Computed values

Q: What does r²SCAN give for Eu5O4(SeO3)2Br3 (C2/m)?
A: The 5d-projected electron count per Eu site in the occupied bands is 1.2, the occupied Eu 5d band center relative to the valence band maximum is -2.83 eV, the 4f-projected electron count per Eu site in the occupied bands is 6.2, the occupied Eu 4f band center relative to the valence band maximum is -1.16 eV, the 4p-projected electron count per Se site in the occupied bands is 2.1 and the occupied Se 4p band center relative to the valence band maximum is -5.67 eV.

Task: estimate the r²SCAN result for Sc8CN3S3 (R-3m).
Answer: 3d-projected electron count per Sc site in the occupied bands 1.7, Sc 3d-band center vs. EF (occupied states) -3.12 eV, 2p-projected electron count per C site in the occupied bands 3.5, C 2p-band center vs. EF (occupied states) -2.59 eV, 2p-projected electron count per N site in the occupied bands 4.3 and N 2p-band center vs. EF (occupied states) -4.17 eV

Task: estimate the r²SCAN result for Ca2RhPd3Sn4 (P-4m2).
Answer: 4d-projected electron count per Rh site in the occupied bands 8.5, Rh 4d-band center vs. EF (occupied states) -2.41 eV, 4d-projected electron count per Pd site in the occupied bands 9.4, Pd 4d-band center vs. EF (occupied states) -3.48 eV, 5s-projected electron count per Sn site in the occupied bands 1.5 and Sn 5s-band center vs. EF (occupied states) -7.72 eV

Task: estimate the r²SCAN result for LuCuW2O8 (#13).
Answer: 5d-projected electron count per Lu site in the occupied bands 1.1, occupied Lu 5d band center relative to the valence band maximum -5.90 eV, 4f-projected electron count per Lu site in the occupied bands 14, occupied Lu 4f band center relative to the valence band maximum -4.40 eV, 3d-projected electron count per Cu site in the occupied bands 9.7 and occupied Cu 3d band center relative to the valence band maximum -0.81 eV

Task: estimate the r²SCAN result for LiCeClF4 (C2/m).
Answer: 5d-projected electron count per Ce site in the occupied bands 1.2, occupied Ce 5d band center relative to the valence band maximum -3.59 eV, 4f-projected electron count per Ce site in the occupied bands 0.8, occupied Ce 4f band center relative to the valence band maximum -2.36 eV, 3p-projected electron count per Cl site in the occupied bands 5.3 and occupied Cl 3p band center relative to the valence band maximum -0.87 eV

Q: What does r²SCAN give for TaNi6Sn (#123)?
A: The 5p-projected electron count per Sn site in the occupied bands is 3.1 and the Sn 5p-band center vs. EF (occupied states) is -4.78 eV.

Task: estimate the r2SCAN+rVV10 result for TlAgAcCl5 (#15).
Answer: 6s-projected electron count per Tl site in the occupied bands 1.9, occupied Tl 6s band center relative to the valence band maximum -3.27 eV, 6p-projected electron count per Tl site in the occupied bands 0.7, 4d-projected electron count per Ag site in the occupied bands 9.9, occupied Ag 4d band center relative to the valence band maximum -1.72 eV and 6d-projected electron count per Ac site in the occupied bands 1.5

Q: What does r2SCAN+rVV10 give for C5H8N4O2 (Pca21)?
A: The 2p-projected electron count per C site in the occupied bands is 2.6, the occupied C 2p band center relative to the valence band maximum is -4.36 eV, the 1s-projected electron count per H site in the occupied bands is 0.7, the occupied H 1s band center relative to the valence band maximum is -4.50 eV, the 2p-projected electron count per O site in the occupied bands is 4.5 and the occupied O 2p band center relative to the valence band maximum is -2.95 eV.

Task: estimate the r²SCAN result for SrIrPdGa2 (#129).
Answer: 4p-projected electron count per Ga site in the occupied bands 2.2 and Ga 4p-band center vs. EF (occupied states) -3.12 eV

Q: What does r²SCAN give for Mg4PdAg2In (#166)?
A: The 5p-projected electron count per In site in the occupied bands is 3.5 and the In 5p-band center vs. EF (occupied states) is -2.76 eV.

Q: What does r²SCAN give for Sc2Fe9Ga8 (R-3m)?
A: The 3d-projected electron count per Sc site in the occupied bands is 1.9, the Sc 3d-band center vs. EF (occupied states) is -1.90 eV, the 3d-projected electron count per Fe site in the occupied bands is 6.8, the Fe 3d-band center vs. EF (occupied states) is -2.43 eV, the 4s-projected electron count per Ga site in the occupied bands is 1.2 and the Ga 4s-band center vs. EF (occupied states) is -6.71 eV.

Task: estimate the r2SCAN+rVV10 result for BiPt2Te3 (#164).
Answer: 6s-projected electron count per Bi site in the occupied bands 1.9, Bi 6s-band center vs. EF (occupied states) -10.95 eV, 6p-projected electron count per Bi site in the occupied bands 3.1, Bi 6p-band center vs. EF (occupied states) -3.08 eV, 5d-projected electron count per Pt site in the occupied bands 8.9 and Pt 5d-band center vs. EF (occupied states) -4.00 eV